Calculations on the reaction Ni(dmap)2* → Ni(CH3N(CH3)CH2C(CH3)O)(dmap)* + H* on Al/Ni-terminated NiAl(110) precovered with 4.9 Al(CH3) per nm² (1.64 nm² cell, dmap: 1-dimethylamino-2-propoxide) with harmonic transition-state theory on r2SCAN+rVV10//rev-vdW-DF2 (remark: the same calculation in rev-vdW-DF2 missed its lab check on clean surfaces' barriers; close to its periodic image, so may depend on the cell's size; the barrier may be too high, as the path starts above the reactants' lowest state) yield a log10 of the reverse rate constant in s⁻¹ at 300 °C, per site at unit coverages of 8.1.
With HSE06, we obtain for V_Si near the interface of HfO2-capped SiO2 on Si(110) (4.4 Å inside the Si from Si/SiO2 interface 1 (top (110) face of Si), site with 4 bonds to Si) (remark: one site in one model; a nearby site is lower; a lower state of another sort isn't counted; this method missed its lab check) a defect level (-1/-2) above EV of silicon of 0.91 eV, an Ec − E(-1/-2), Si of 0.22 eV, a trap energy ET − EV for the -1/-2 transition, with respect to the a-SiO2 valence band of 4.46 eV, a CTL (-1/-2) depth below the a-SiO2 CBM of 3.01 eV, a trap energy ET − EV for the -1/-2 transition, with respect to the a-HfO2 valence band of 3.78 eV and a CTL (-1/-2) depth below the a-HfO2 CBM of 1.78 eV.
With r²SCAN, we obtain for an O atom (bonded to 3 Ga; 2.71 Å from the defect) at interstitial H (charge +1; as a hydroxyl; nearest metals Ga at 2.5 Å, Ga at 2.6 Å, In at 2.8 Å, Ga at 2.8 Å and In at 2.9 Å) in amorphous InGaO_x (In/Ga = 1/5) (remark: not checked against measurements; a learned potential made the glass; without the cell's charged background, about 0.2 eV higher per unit of positive charge; with the core hole its sign may differ) an initial-state ΔBE(O 1s) vs. the O mean in the defect-free film of 0.46 eV and an initial-state O 1s core-level binding energy shift relative to the same atom in the defect-free structure of 0.05 eV.
Calculations on one bromine atom introduced into the amorphous Ti37Al27C36 structure (ensemble average over cells) with r2SCAN on a learned potential's geometries (remark: a learned potential made the glass; too high, as those sites weren't relaxed in DFT) yield a median energy of its other sites above the most stable of 3.05 eV.
With PBEsol at r2SCAN's lattice, we obtain for the H–Ga complex (H(i)–Ga(Al)) in AlN (charge -1, Cs symmetry, local vibrational mode: the 2nd highest of 3) a harmonic wavenumber of 1647 cm⁻¹.
With r2SCAN+rVV10, we obtain for tetragonal (P42/nmc) Hf0.5Zr0.5O2 with Sc on 6.25% of the cation sites and H on 3.12% of the anion sites (stress-free, one quasi-random Hf15Zr15Sc2O62H2 cell) an average Bader charge of Sc of 2.12 e, an average Bader charge of Hf of 2.73 e, an average Bader charge of Zr of 2.69 e, an average Bader charge of O of -1.36 e and an average Bader charge of H of -0.62 e.
With DD-RSH-CAM, we obtain for Gd on Hf's site in HfO2 (Pca21) (remark: this method missed its lab check; 4f levels left out) an E_CBM - E(+1/-1) of 5.73 eV.
Calculations on a Zn atom (bonded to 4 O; 3.28 Å from the defect) at an O vacancy holding one H (charge -1; as H on metal; the missing O was bonded to 4 Zn; nearest metals Zn at 1.8 Å, Zn at 1.9 Å, Zn at 2.1 Å, Zn at 2.1 Å and Ga at 3.5 Å) in non-crystalline In–Ga–Zn oxide with [In]:[Ga]:[Zn] = 5:1:6 with r²SCAN (remark: such values missed their lab check; a learned potential made the glass; it may ionize in a larger cell; metals trap two of the electrons, and in HSE06 such forms are almost never as stable as charge +1) yield a nuclear quadrupole coupling constant C_Q of ⁶⁷Zn of 20.9 MHz and a quadrupolar asymmetry parameter ηQ of 0.17.
With PBE0-D3(BJ)//ωB97X-D3(BJ), we obtain for the gas-phase reaction CoCp2 + Si(OCH3)(OSiH3)3 → Co(CH3O)Cp + Si(OSiH3)3(cyclo[CHCHCHCHCH]) (second reactant: a molecular model of a methoxy group; surface modeled: silica) (remark: not checked against measurements; another of the model's groups binds in the highest saddle, which may lie too low; spin-contaminated) a transition-state enthalpy at 298 K relative to the separated reactants, doublet path, step 2 of 2 of 188.7 kJ mol⁻¹.
With PBEsol on r2SCAN geometries, we obtain for Cr migration by the vacancy mechanism in WC (P-6m2) (on W's site, paired with a vacancy of W, rich limits set by the pure elements or spontaneous vacancies, ignoring other compounds) (remark: the same calculation in r2SCAN missed its lab check; diffusion in real samples may be far faster) a W-rich activation energy for diffusion via equilibrium vacancies of 10.62 eV and a C-rich activation energy for diffusion via equilibrium vacancies of 10.13 eV.
Calculations on an O atom (bonded to 1 In and 3 Zn at 1.88 to 2.13 Å) in amorphous InZnO_x (In/Zn = 1/1) (non-defective cell, melt-quench realization 7) with HSE06 on r2SCAN geometries (remark: such values missed their lab check; a learned potential made the glass) yield an electric quadrupole coupling constant C_Q of the O-17 nucleus of -1.89 MHz.
With LDA, we obtain for a (111) superlattice composed of the perovskites BaTiO3 and BaSnO3 (3/1 cation-plane sequence, zero-stress R-3m structure, pseudocubic axis convention a ≤ b ≤ c) (remark: the same calculation in r2SCAN+rVV10 missed its lab check; functionals disagree on whether it's polar) a wavenumber of the soft transverse optical phonon polarised along a of 44 cm⁻¹, a soft-mode frequency (E ∥ b) of 44 cm⁻¹, a wavenumber of the soft transverse optical phonon polarised along c of 44 cm⁻¹, a soft-mode share of the a-axis lattice permittivity of 0.93, a soft-mode fraction of the ionic dielectric tensor component ε_ion,bb of 0.93 and a soft-mode dielectric strength normalised to the sum over all polar phonons (E ∥ c) of 0.93.
With PBEsol + Kubo-Greenwood, we obtain for amorphous Ta24Ti36N40 (melt-quenched, atoms at rest) (remark: the same calculation in r2SCAN missed its lab check on glasses; a learned potential made the glass) a zero-temperature resistivity of 209 micro-ohm cm.
Calculations on Zr at the B position in c-BN (charge state +1) with r2SCAN + T-matrix (remark: not checked against measurements; the defect's scattering is probably a little low; a charged defect's resonance can depend on the cell's size) yield a lowest resonance frequency in phonon scattering from the phase shifts, including broad resonances of 4.6 THz.
Calculations on Ru(acac)3* → Ru(acac)2* + acac* on Al-precovered Ru(10-15) (5.9 Al/nm²) (1.69 nm² cell, acac: acetylacetonate) with harmonic transition-state theory on RPBE//rev-vdW-DF2 (remark: a lower path, on which other bonds change too, may exist; may be too fast, as any rise to the separated fragments isn't counted) yield a log10 of the reactive sticking coefficient at 300 °C of -25.8.
Calculations on extra Ga atom at an interstitial site near the amorphous Al2O3/amorphous InGaZn4O7 interface (site in a-Al2O3 at 4.6 Å from interface no. 2, coordinated by 4 O in the +3 state and by 1 O in the +1 state) with HSE06 (remark: one site in one model; one charge is only metastable; includes a wider rearrangement of the stack; the defect moves or rebonds away from this site; not converged with the cell's size; its depth differs with its charge; this method missed its lab check; includes rebonding) yield a Franck–Condon (vertical) transition level from charge +2 to +3, above Ev of a-InGaZn4O7 of 0.76 eV, a reorganization energy in the final charge state, q = +2 → +3 of 4.53 eV and a total mass-weighted displacement, +3/+2 of 41.9 amu^½ Å.
With HSE06 on r2SCAN geometries, we obtain for an O atom (bonded to 2 In and 2 Zn at 2.00 to 2.20 Å) in amorphous InZnO_x (In/Zn = 1/2) (non-defective cell, melt-quench realization 7) (remark: such values missed their lab check; a learned potential made the glass) an electric quadrupole coupling constant C_Q of the O-17 nucleus of -2.99 MHz.
With PBEsol on r2SCAN geometries, we obtain for vacancy-assisted Pt migration in CoSi2 (Fm-3m, no. 225) (starting from Pt_Si + V_Si, lowest-energy pair with Pt moved to the Co site) (remark: the same calculation in r2SCAN missed its lab check; a structure wasn't relaxed in its final electronic state; an upper bound) an activation energy of diffusion at a fixed vacancy concentration of 0.97 eV.
With r2SCAN ΔSCF, we obtain for a Ta atom (bonded to 2 O at 1.93 to 2.30 Å and 4 N at 2.13 to 2.31 Å; bonded to the added O; in the electrode's outer plane) at O on N's site (in the electrode's outer plane) in a stack of amorphous SiO2 layer between (001)-oriented TaN electrodes with an additional 4.0 oxygen atoms per square nanometre (remark: atoms' shifts narrowly missed their lab check; one small model of the interface) a defect-induced shift in the Ta 4f binding energy of the same atom of -0.22 eV.
With r²SCAN, we obtain for an O atom (bonded to 3 Ga; 2.91 Å from the defect) at an O vacancy with one H 2.5 Å away (charge +1; as H on metal; the missing O was bonded to 3 Ga; the metals nearest to the vacant site are Ga at 1.8 Å, Ga at 2.2 Å, Ga at 2.3 Å, Zn at 2.8 Å and Ga at 3.1 Å) in amorphous In-Ga-Zn oxide (In:Ga:Zn = 1:4:1) (remark: not checked against measurements; a learned potential made the glass; without the cell's charged background, about 0.2 eV higher per unit of positive charge; with the core hole its sign may differ) an initial-state ΔBE(O 1s) vs. the O mean in the defect-free film of 0.21 eV and an initial-state O 1s core-level binding energy shift relative to the same atom in the defect-free structure of -0.08 eV.
With RPBE, we obtain for ZnTe (F-43m, no. 216) (under [100] uniaxial tensile stress) (remark: not checked against measurements; in r2SCAN an instability sets in before the peak) an engineering strain at the peak of the tensile stress–strain curve of 40 %.
With r2SCAN-D4//rev-vdW-DF2, we obtain for solid Ta(C8H16N2)(C5Me5)(NHtBu) (C8H16N2 has SMILES C=C([N-]C(C)C)[N-]C(C)C) (molecular crystal, SG P21/c, 4 f.u./primitive cell) (remark: the same calculation in rev-vdW-DF2 missed its lab check on differences between like compounds) a static-lattice sublimation energy of 116.6 kJ mol⁻¹, a heat of sublimation at 298 K (approximated as static energy − 2RT) of 111.7 kJ mol⁻¹ and a dispersion component (D4) of the static energy of sublimation of 81.0 kJ mol⁻¹.
Calculations on a near-interface V_O–H defect in the m-HfO2(001)/a-SiO2 stack (m-HfO2 side of interface 1, defect-interface separation 0.7 Å) with HSE06 (remark: one site in one model; the defect moves or rebonds away from this site; the passivant doesn't stay bonded at the defect; includes a wider rearrangement of the stack; its depth differs with its charge; not checked against measurements) yield a binding energy (positive if bound) relative to a free H atom (Fermi level at the VBM of monoclinic HfO2) of 5.39 eV and a binding energy (positive if bound) relative to a free H atom (Fermi level at mid-gap of monoclinic HfO2) of 2.55 eV.
Calculations on the Li–In complex (Li(i)–In(Ge)) in Ge (at the measured lattice, charge 0, atom: Li with 9 Ge at 2.57 to 2.87 Å and 1 In at 2.59 Å, part of the defect) with HSE06 ΔSCF on r2SCAN geometries (remark: such values missed their lab check, which had only other elements; one k-point can split like atoms by about 0.3 eV) yield a Li 1s core-level shift with respect to the lithium interstitial in the +1 charge state of -0.35 eV.